Simulation summary

zinc-blende AlAs [F-43m], Fe on Al's site, charge -1, 4 unpaired electrons, no free-carrier scattering, 1e20 defects/cm³ / HSE06 (partly with r2SCAN force constants) + T-matrix and Boltzmann transport (remark: the same calculation in r2SCAN missed its lab check on dopants that give free carriers; the defect's scattering is probably a little low; leaves out scattering by the defect's spin or reorientation) / avg. phonon-defect relaxation rate 1/τ_def (f = 0.5 THz): 0.014 ns⁻¹ / avg. phonon-defect relaxation rate 1/τ_def (f = 1 THz): 0.27 ns⁻¹ / avg. phonon-defect relaxation rate 1/τ_def (f = 1.5 THz): 2.3 ns⁻¹ / avg. phonon-defect relaxation rate 1/τ_def (f = 2 THz): 43 ns⁻¹ / avg. phonon-defect relaxation rate 1/τ_def (f = 3 THz): 58 ns⁻¹ / avg. phonon-defect relaxation rate 1/τ_def (f = 4 THz): 42 ns⁻¹
trilayer with WS2 outer layers and a MoS2 middle layer, arranged AbA CaC AcA starting from the lowest layer, sites lettered from the bottom, anions in capitals, strained to a common lattice / HSE06 on r2SCAN+rVV10 geometries (remark: not checked against measurements) / proportion of the conduction-band-edge state localised in layer 2 from the bottom: 100 % / proportion of the conduction-band-edge state localised in layer 3 from the bottom: 0.00 %
4H-SiC (space group P6₃mc) in which As replaces 6.25% of the Si atoms (3.0×10²¹ cm⁻³), periodic array of neutral dopants, site beside 4 C (quasi-cubic), at the undoped r2SCAN lattice, site symmetry 3m, no spin-orbit coupling / HSE06 on r2SCAN geometries (remark: this method missed its lab check; another form is close in energy, and other methods may prefer it; the Fermi level is uncertain) / Fermi level position above the VBM: 3.438 eV
the reaction CH2CHC* → CHCHC* + H* on Rh(111) / harmonic transition-state theory on r2SCAN+rVV10//rev-vdW-DF2 (remark: the same calculation in rev-vdW-DF2 missed its lab check on barriers; the slab's lower magnetic state isn't used) / log10 kf(200 °C) in s⁻¹: 9.1 / log10 kf(300 °C) in s⁻¹: 9.8 / log10 kf(400 °C) in s⁻¹: 10.3 / common logarithm of the rate constant of the back reaction in s⁻¹ per site, at 300 °C and unit coverages: 8.0
polar orthorhombic (Pca21) HfO2 with Mg on 3.12% of the cation sites and compensating vacancies on 1.56% of the O sites, (001) film at -2% biaxial strain, one quasi-random Hf31MgO63 cell, single domain, axis 1 the long one and 3 along the polarization as counted from fluorite / r2SCAN+rVV10 / clamped-ion contribution to the piezoelectric constant e33: 0.63 C m⁻² / internal-strain term of e33: -1.27 C m⁻² / clamped-ion C33: 466 GPa
gaseous WEtCl5⁻, doublet, anion of: pentachloro(ethyl)tungsten / ωB97X-D3(BJ) / central atom–ligand distance d(W–C): 2.135 Å / shortest W–Cl bond length (central atom to ligand): 2.319 Å / longest W–Cl distance from the central atom to a ligand: 2.378 Å / min ∠C-W-Cl: 80 deg / widest angle at tungsten between W–C and W–Cl bonds: 162 deg / smallest angle subtended at tungsten by two bonded chlorine atoms: 83 deg
*SiH2I2 → *SiHI2 + *H on the Co/Si-terminated CoSi2(110) facet / r2SCAN+rVV10//rev-vdW-DF2 (remark: not checked against measurements) / surface reaction energy ΔE, each adsorbate in its own cell: -1.12 eV
gaseous iodomethane (CH3I), I atom (bonded to C), isolated molecule / PBEsol ΔSCF on r2SCAN+rVV10 geometries / I 3d5/2 binding energy (referenced to the vacuum level, calibrated to one measured line): 626.76 eV / I 3d5/2 XPS chemical shift referenced to the I atom bonded to H in the free HI molecule: -0.80 eV
NH* + O* → OH* + N* step on the Ni/Si-terminated (111) facet of NiSi / RPBE//rev-vdW-DF2 (remark: a much lower path may exist) / transition-state energy relative to the separately adsorbed reactants: 1.18 eV
all-amorphous HfO2-on-Al2O3 stack, O atom (bonded to 1 Al at 1.80 Å and 2 Hf at 2.01 to 2.27 Å; 4.9 Å from the defect's centre; 1.6 Å into the amorphous HfO2 from the interface) at an O vacancy (charge 0; 1.0 Å into the amorphous Al2O3 from the interface) in a stack / PBEsol ΔSCF on HSE06 geometries (remark: atoms' shifts narrowly missed their lab check; one small model of the interface) / ΔBE(O 1s) vs. the interior mean of defect-free amorphous HfO2: 0.03 eV / initial-state contribution to the O 1s core-level shift relative to the mean line position inside defect-free amorphous HfO2: -0.19 eV / final-state contribution to the O 1s core-level shift relative to the mean line inside defect-free amorphous HfO2: 0.22 eV
bare ruthenium(0001), bis(ethylcyclopentadienyl)ruthenium adsorbed on a full inhibitor layer of 1,3-dimethylimidazol-2-ylidene (bound by IMe → C5H7N2* + ½ H2; 3.8 per nm²), 1.57 nm² cell / r2SCAN+rVV10 (remark: not checked against measurements) / ΔE_ads for the molecularly adsorbed state (negative = stable): -0.75 eV
the gas-phase reaction MoH(NMe2)3 → Mo(NMe2)2 + HNMe2 / r2SCAN-D4//PBE0-D3(BJ) (remark: not checked against measurements; a ground state's spin is unsure) / enthalpy of reaction at 298 K: 182.0 kJ mol⁻¹